Calculated properties

[r2SCAN with HSE06 band edges] alpha-Al2O3 [R-3c, no. 167], Fe_i center (remark: a lower state may be missing; less sure for a partly filled d or f shell; the host's gap may be too narrow): E(2+/1+) - E_VBM = 4.96 eV, E_CBM - E(2+/1+) = 3.15 eV, E(1+/0) - E_VBM = 6.53 eV, E_CBM - E(1+/0) = 1.58 eV, E(0/2-) - E_VBM = 7.65 eV, E_CBM - E(0/2-) = 0.46 eV
[r2SCAN+rVV10] rutile TiO2 with 1 Ti replaced by Al and 1 by V in a supercell of 8 formula units, most stable configuration found, fully relaxed cell, P1 symmetry (remark: not checked against measurements): O contribution to the valence band maximum = 0.98, relative contribution of V orbitals to the CB edge = 0.59, relative contribution of Ti orbitals to the CB edge = 0.26, relative contribution of O orbitals to the CB edge = 0.15
[optB88-vdW//r2SCAN+rVV10] H/Si(100)-(2×1) at one H per dimer atom, reaction PCl3 → PCl2* + Cl* (opening one of the surface's Si-Si bonds), surface cell area 1.18 nm² (remark: not checked against measurements): reaction energy to the adsorbed products relative to the separated reactants (annealed surface) = -1.06 eV
[B2GP-PLYP-D3(BJ)//ωB97X-D3(BJ)] gas-phase dissociative ionization e⁻ + TaEt → Ta + C2H5⁺ + 2 e⁻ (remark: not checked against measurements; an atom's spin-orbit lowering may be too small): 0 K thermochemical limit for the reaction = 10.41 eV
[optB88-vdW//rev-vdW-DF2] CH3CHCH on the Al-terminated (001) surface of θ-phase CuAl2 (remark: the same calculation in rev-vdW-DF2 missed its lab check): formation energy ΔEf with respect to gaseous CH4 and H2 = 1.78 eV
[r2SCAN] NiSi [Pnma], free-standing 1.67 nm thick (001) film, 24 atomic layers, both faces Si-terminated and cut 0.59 Å above the next Ni layer, 300 K, current along [010], by projection on atomic spheres (remark: a slightly lower magnetic state may exist): proportion of the total ballistic conductance G_bal in atomic plane 7 from the top (a plane of nickel) = 6.0 %, proportion of the total ballistic conductance G_bal in atomic plane 8 from the top (a plane of silicon) = 1.5 %, proportion of the total ballistic conductance G_bal in atomic plane 9 from the top (a plane of silicon) = 1.5 %, proportion of the total ballistic conductance G_bal in atomic plane 10 from the top (a plane of nickel) = 5.5 %, proportion of the total ballistic conductance G_bal in atomic plane 11 from the top (a plane of nickel) = 5.9 %, proportion of the total ballistic conductance G_bal in atomic plane 12 from the top (a plane of silicon) = 1.3 %
[HSE06 on r2SCAN geometries] InAs [F-43m, no. 216], 1/2[1-10](111) slip, shuffle-type slip, 2×10²⁰ h⁺/cm³ of free carriers (remark: not checked against measurements; the cell has little or no gap): γ_usf with in-plane atomic positions held fixed and relaxation along the plane normal = 901 mJ/m²
[r2SCAN+rVV10] amorphous HfO2 with a surface OH density of 6.7 nm⁻², surface Hf atom (bonded to 6 O, and to F of the adsorbate; 3.3 Å below the adsorbate-free surface's top heavy atom) beside intact adsorbed CHF3, 0.84 nm⁻² coverage (remark: one small patch, and a learned potential made the glass): shortest Hf-O bond distance = 1.97 Å, longest Hf-O bond distance = 2.24 Å, hafnium–fluorine bond distance to the adsorbate = 2.69 Å
[HSE06 on r2SCAN+rVV10 geometries] polar orthorhombic ZrO2 (space group 29) with cation-site Lu at 18.8% and compensating O vacancies on 4.69% of the O sublattice, fully relaxed, single Zr26Lu6O61 SQS (remark: not checked against measurements; the polar phase is strongly distorted): computed band gap Eg (counting any defect levels) = 5.12 eV
[r2SCAN ΔSCF on r2SCAN+rVV10 geometries] Ir(111)-(2×2) with 0.25 ML of O in fcc sites, C atom (in C4F5; bonded to F and 2 C, and to Ir of the surface; one of 2 alike) of reacted hexafluorobutadiene (split into F (on Ir) and C4F5 (on Ir and O)), 0.98 nm⁻² coverage (remark: its lab check passed, but had no case like this; other products may be lower): C 1s core-level binding energy relative to EF (calibrated against one experimental peak) = 285.57 eV
[PBEsol] C54 TiSi2, Au_Ti center (remark: not checked against measurements): formation energy relative to the unstrained crystal at -1.5% hydrostatic volume strain = 43 meV, formation energy relative to the unstrained crystal at +1.5% hydrostatic volume strain = -44 meV, formation energy relative to the unstrained crystal at -2% biaxial strain in the (001) plane = 27 meV, formation energy relative to the unstrained crystal at +2% biaxial strain in the (001) plane = -141 meV, ΔE^f (σ ∥ [100], ε = -1%) = -11 meV, ΔE^f (σ ∥ [100], ε = +1%) = 0 meV
[r2SCAN + T-matrix and Boltzmann transport] periclase (MgO), Hf_Mg center, defect charge +2, conc. 1E20 cm-3, temp. 300 K, relaxation-time approx., w/o free-carrier scattering (remark: this method missed its lab check on dopants that give free carriers; the defect's scattering is probably a little low): upper cutoff frequency for 50% of the cumulative phonon thermal conductivity = 6.8 THz, phonon mean free path Λ corresponding to a normalized cumulative thermal conductivity of 50% = 21 nm
[ωB97X-D3(BJ)] reactant complex of the gas-phase reaction Hf(CH3O)3Cp + cyclo[OSiH2OSiH2OSiH2] → Hf(OSiH2OSiH2OSiH2OCH3)(CH3O)2Cp, singlet; second reactant: a molecular model of a siloxane ring of three Si; surface modeled: silica: Si–O distance (bond formed in the reaction) = 2.11 Å, MBO of the Si–O bond that forms in the reaction = 0.33
[r2SCAN+rVV10] MeOH adsorbed on TiN(111), with a full layer of O in the places of the next N, coverage 1.08 per nm², intact (remark: an idealized termination): substrate deformation energy E_def,sub = 0.59 eV, E(adsorbate in adsorbed geometry) − E(relaxed free adsorbate) = 0.02 eV, adsorbate-slab interaction energy, excluding deformation energies = -1.10 eV, non-local van der Waals contribution to the adsorption energy = -0.19 eV, ΔE_ZPE on adsorption = 0.08 eV, highest-frequency harmonic mode of the adsorbate = 3771 cm^-1
[PBEsol] ZrO2 with the monoclinic P21/c structure, Mg acceptors on 9.38% of the cation sublattice, O-site vacancies (4.69%) providing charge compensation, fully relaxed, single Zr29Mg3O61 SQS: mean static relative permittivity at constant strain = 19.3, ε_min^S (static, smallest principal value) = 16.9, intermediate principal component of the static permittivity tensor (clamped) = 19.6, highest principal component of the static clamped-strain permittivity = 21.3
[r2SCAN+rVV10//rev-vdW-DF2] H abstraction from adsorbed 1,3-CHD by the Ru(10-15) surface to form cyclo[CH2CHCHCHCHCH]* and H*, chd: 1,3-cyclohexadiene (remark: the same calculation in rev-vdW-DF2 missed its lab check): transition-state energy relative to the adsorbed reactant = 0.23 eV, transition-state level on the energy profile, with the gas-phase reactant as zero = -3.21 eV
[r2SCAN with semicore states] am-InGaZnO4, O atom (bonded to 2 Ga and 1 Zn at 1.88 to 1.94 Å), pristine, quenched model 3 (remark: such values missed their lab check; a learned potential made the glass): ¹⁷O C_Q = 5.27 MHz
[r2SCAN+rVV10] free-standing Hf0.5Zr0.5O2 slab (parent phase: tetragonal P42/nmc, orientation: (100), cation layers: 8), -1.5% equibiaxial strain, adsorbate-free, plane-by-plane Hf/Zr alternation, hkl relative to a 3.6 × 3.6 × 5.2 Å cell (remark: not checked against measurements; the film left that phase as it relaxed, and what it became depends on the search): average cation Bader charge in cation layer 1 from the surface (averaged over both surfaces) = 2.61 e, average cation Bader charge in cation layer 2 from the surface (averaged over both surfaces) = 2.64 e, average cation Bader charge in cation layer 3 from the surface (averaged over both surfaces) = 2.65 e, average cation Bader charge in cation layer 4 from the surface (averaged over both surfaces) = 2.66 e
[HSE06 on r2SCAN geometries] amorphous InZnO_x (In/Zn = 1/1), O atom (bonded to 2 In and 2 Zn; to 4 Zn without the defect; 1.55 Å from the defect) at an O vacancy holding one H (charge +1; as H on metal; the missing O was bonded to 3 In and 1 Zn; nearest metals In at 2.0 Å, In at 2.3 Å, In at 2.5 Å, Zn at 2.6 Å and Zn at 2.6 Å) (remark: such values missed their lab check; a learned potential made the glass): ¹⁷O C_Q = -2.02 MHz
[r2SCAN+rVV10//rev-vdW-DF2] dissociation of adsorbed SiClN(CH3)2 into adsorbed N(CH3)2 and SiCl on the Si-terminated (112) surface of tetragonal WSi2 (remark: the same calculation in rev-vdW-DF2 missed its lab check): transition-state energy relative to the adsorbed reactant = 0.12 eV
[scalar-relativistic r2SCAN] H–Sn pair (neutral atoms, isolated), lowest state found, V(r)/(Z_1Z_2e²/4πε_0r) (remark: not checked against measurements): screening function at an interatomic distance of 0.6 Å = 0.0560, screening function at an interatomic distance of 0.7 Å = 0.0398, screening function at an interatomic distance of 0.8 Å = 0.0284, screening function at an interatomic distance of 0.9 Å = 0.0195, screening function at an interatomic distance of 1 Å = 0.0125, screening function at an interatomic distance of 1.1 Å = 0.00706
[r2SCAN] near-interface Mg_Zn plus H in an a-Al2O3/a-InGaZn4O7 stack, distance from interface 1 into the amorphous InGaZn4O7: 2.4 Å (remark: one site in one model; this method missed its lab check): relaxed O-H bond length, charge +1 = 0.967 Å, oxygen–hydrogen harmonic stretching wavenumber, charge state +1 = 3727 cm^-1, anharmonic O-H stretch wavenumber, charge state +1 = 3548 cm^-1, harmonic O-D stretch wavenumber at charge state +1 = 2713 cm^-1, anharmonically corrected O-D stretch wavenumber for charge state +1 = 2618 cm^-1
[ωB97M-V/C-PCM//B3LYP-D4] the aqueous cleavage of the Hf-N bond of Hf(NH2)3-NHHf(NH2)3 (a cluster model of a nitrogen-rich nitride of Hf) by OH⁻, 3 further explicit waters, etchant at 1 mol/L, hydrolysis (remark: this method missed its lab check; the change with temperature is unreliable; the metal has fewer neighbors than in many solids, so may react far more easily than its film; the metal may hold too few waters; ωB97M-V's barriers on metals are below measured ones; forms with a further bridge, which can be much lower, were left out): base-10 logarithm of the per-bond Eyring rate in s⁻¹ at 80 °C and an etchant concentration of 1 mol L⁻¹ = 4.8
[LDA] wurtzite Al0.75Sc0.25N doped with 8.33% Ga on the cation sites, (0001) thin film under +3% biaxial strain, one quasirandom Al32Sc12Ga4N48 supercell (remark: not checked against measurements): a = 3.300 Å, c-axis lattice constant = 4.782 Å
[a mean-field microkinetic model on optB88-vdW//rev-vdW-DF2 (worse than guessing on published processes)] thermal ALD cycle Mo(C6H6)2 → purge → SiHCl3 → purge → H2 → purge for Mo3Si on the Si-terminated (110) surface of Mo3Si, doses: 10 Pa for 2 s then 100 Pa for 10 s then 100 Pa for 10 s, with 5 s purges (remark: this model missed its lab check; the model has no sink for the precursor's carbon, so any that stays limits growth; some by-products' volatility is assumed; no growth of Mo3Si, with solid C favoured; that may be false, as this functional puts deposition too far uphill; not yet steady; the lack of growth may be false, as a ligand can't leave in the model): net number of Mo atoms deposited per unit area per cycle at 100 °C = 0.00 atoms/nm², net number of Si atoms deposited per unit area per cycle at 100 °C = 0.038 atoms/nm²
[PBEsol on r2SCAN geometries] In atom inserted into amorphous Si3N4, charge state +1, averaged over cells (remark: not checked against measurements; a learned potential made the glass; the guest binds to a flaw of the glass in some cells; charge or spin leaves the guest in some cells; a lower path may be missing): barrier to diffuse 10 Å from its lowest-energy site = 5.15 eV
[vdW-DF2] atomic Cl adsorbed on bare cubic TaN(100), distorted, adsorbate density 0.65 nm^-2 (remark: the thin slab distorts; the surface is metastable, as it has a lower form): shortest Cl_ads–Ta_surf bond distance = 2.43 Å
[HSE06 on r2SCAN geometries] amorphous mixed oxide of indium, gallium and zinc in the atomic proportions 2:2:1, O atom (bonded to 1 In, 1 Ga and 1 Zn at 1.86 to 2.12 Å), pristine, quenched model 7 (remark: such values missed their lab check; a learned potential made the glass): ¹⁷O C_Q = 4.23 MHz
[HSE06 ΔSCF on r2SCAN+rVV10 geometries] am-SiO2 with a surface F concentration of 4.1 at./nm², C atom (in C2H6Al; bonded to 3 H and Al; one of 2 alike) of reacted AlMe3 (split into C2H6Al (on F and O) and CH3 (on Si)), 0.69 nm⁻² coverage (remark: not checked against measurements; one small patch, and a learned potential made the glass; the surface is metastable, as it has a lower form; other products may be lower): C 1s binding energy shift relative to C bonded to 3 H and Al in gas-phase trimethylaluminum = 0.12 eV
[B3LYP-D4/C-PCM] first activated complex in the rupture of the Si–O linkage of Si(OSiH3)2(OH)-OSiH3 (cluster representing SiO2) by H2O with the participation of HF in the aqueous phase, 3 further explicit waters, etchant at 1 mol/L, associative path; at this point: Si-O forms: Si–O distance to the leaving group = 1.631 Å, abs(ν_imag) = 105 cm^-1, silicon–oxygen separation along the forming bond = 2.300 Å, angle between the forming bond and the leaving-group bond = 81 °
[ωB97M-V//ωB97X-D3(BJ)] CO⁺ formation by elimination of neutral FeF(CO)3 from gas-phase FeF(CO)4⁺ (remark: not checked against measurements; far from the other functionals; a ground state's spin is unsure): energy of dissociation at 0 K = 7.34 eV
[PBE0-D3(BJ)//ωB97X-D3(BJ)] gas-phase abstraction Ru(dmbd)(CO)3 + H → Ru(CH3C(CH2)C(CH2)CH2)(CO)3 + H2, dmbd: 2,3-dimethylbutadiene (remark: the same calculation in ωB97M-V missed its lab check on transition metals' reaction enthalpies): 298 K reaction enthalpy = -39.5 kJ mol⁻¹